DFT results

Crystal, Space group, Case, Theory, Frequency below which heat is carried (50%) [cm-1], Frequency below which heat is carried (90%) [cm-1]
AgScV2O7, C2, 300 K, DFT (r2SCAN), 90, 335
FeGaTeO6, P-31c, at 300 K, r2SCAN+U, 80, 231
RbLaSe4, P4/nbm, at 300 K, r2SCAN+rVV10, 39, 88
indium tantalate, Pnc2, 300 K, DFT (r2SCAN), 63, 164
InMoO4, Cmmm, 300 K, r2SCAN+U, 108, 244
Ca6S5, C2/m, 300 K, r2SCAN+rVV10, 85, 185
iron(II) tantalate, P42/mnm, 600 K, r2SCAN+U, 72, 288
Zn2CrV3O8, R-3, 300 K, r2SCAN+U, 75, 213
Tl2Zr3OF12, R-3m, at 300 K, DFT (r2SCAN), 88, 355
MgMnGa2O6, R3, 300 K, r2SCAN+U, 82, 156
Mg2ZnN2, C2/m, at 600 K, DFT (r2SCAN), 67, 352
LiPbP3O9, P-1, at 300 K, DFT (r2SCAN), 46, 500
Li2ZnW2O8, P-1, 300 K, DFT (r2SCAN), 64, 320
copper indium sulfide, Pna21, 300 K, DFT (r2SCAN), 34, 82
Ba4Cu2O7, P21/c, 300 K, DFT (r2SCAN), 43, 104
eulytite (bismuth orthosilicate), -, 300 K, DFT (r2SCAN), 32, 108
CuInGeSe4, I-4, 600 K, r2SCAN+rVV10, 32, 55
BaSeO4, P21/c, at 300 K, DFT (r2SCAN), 40, 367
CoMn3O8, P63mc, at 300 K, r2SCAN+U, 91, 188
calcium selenite, Pnma, 300 K, DFT (r2SCAN), 69, 176
calcium sulfite, P21/c, 600 K, DFT (r2SCAN), 71, 204
Hf3Ni4Bi2Sb2, I-42m, 600 K, DFT (r2SCAN), 43, 102
rhombohedral chromium tribromide, -, 300 K, r2SCAN+U+rVV10, 44, 114
ordered Mg0.9375Zn0.0625O, P4/mmm, 300 K, DFT (r2SCAN), 105, 372